Computed values

formula; space group; functional; remark; result
β-PdH; -; r2SCAN meta-GGA; -; "Bader volume averaged over Pd sites 14.2 Å^3; Bader volume averaged over H sites 3.1 Å^3"
BaSn₂VCl₈; P1̄; r2SCAN+U+rVV10; -; electron band mass 1.40 m₀
Ti₃TaGe₂C₂; P3m1; r2SCAN meta-GGA; metallic, and in good metals electrons carry most of the heat; "Pugh's ductility index (B/G) 1.69; longitudinal sound velocity 6.52 km/s; shear-wave speed cs 3.75 km/s; Debye velocity 4.16 km/s; Debye temperature TD 520 K; minimum lattice thermal conductivity 1.4 W m-1 K-1"
BaSr2Ag3; P4/mmm; r2SCAN meta-GGA; -; "mean atoms-in-molecules (AIM) charge on Ba 1.11 e; mean atoms-in-molecules (AIM) charge on Sr 1.29 e; mean atoms-in-molecules (AIM) charge on Ag -1.23 e"
RbKAgCl₃; P2₁/m; r2SCAN + SOC; -; "SOC-induced valence-band spin splitting 0.00 meV; linear spin-splitting coefficient for holes 0.00 eV Å; spin splitting of the conduction band 0.00 meV; spin-splitting coefficient α for conduction electrons 0.00 eV Å"
HfNbAs₂Te₂; Imm2; r2SCAN meta-GGA; -; "imaginary part of the interband dielectric function at 3 eV 18; imaginary part of the interband dielectric function at 5 eV 13"
Mg2RhPt; P4/mmm; r2SCAN meta-GGA; -; "real part ε1 of the complex permittivity for 633 nm light -13; imaginary part of the dielectric function at 633 nm 18"
RuBr₃; Pmmn; r2SCAN+rVV10; -; "Bader volume averaged over Ru sites 14.0 Å^3; Bader volume averaged over Br sites 30.6 Å^3"